clean Ru(0001) surface, band of the symmetric C-H stretch of CH3 bonded to C (2 modes per cell) at the reacting site before the step ZnEt* → Zn* + Et* (earlier: ZnEt2 dissociates at its bond to Et), 1.0 nm² surface cell; r2SCAN+rVV10; ⟨d⟩ of the stretching bonds: 1.096 angstrom; bond-parallel Cartesian force constant k_∥ between the two bonded atoms: 29.0 eV/Å²
Si, complex of a substitutional tin dopant and a nickel interstitial defect, M_tot = 1 μ_B at q = +1, M_tot = 0 μ_B at q = 0; DD-r2SCAN (remark: the pair isn't bound at some charges; from an extrapolated curve; such barriers missed their lab check, and real ones can be far lower); hole capture barrier E_b (classical, CCD, initial charge state q = 0): 0.00 eV